DFT results

* pristine GaN (10-10) facet, surface Ga atom (bonded to 3 N, and to O of the adsorbate; 0.1 Å above the adsorbate-free surface's top heavy atom) beside reacted RuO4 (split into O3Ru (on Ga and N) and O (on Ga)), coverage 1.01 per nm²: r²SCAN on r²SCAN+rVV10 geometries (remark: other products may be lower) atoms-in-molecules (AIM) charge on Ga in the ground state 1.66 e
* beta-Ga<sub>2</sub>O<sub>3</sub> [No. 12], vacancy–Li defect pair (VO–LiGa), charge 0, on the O site with 3 Ga at 1.84 to 1.94 Å and the Ga site with 4 O at 1.84 to 1.87 Å, atom: Ga with 5 O at 1.89 to 2.03 Å, 2.2 Å from the defect: r2SCAN meta-GGA QTAIM atomic charge of Ga in the ground state 1.93 e, shift in the QTAIM atomic charge of Ga from its value in the defect-free crystal -0.07 e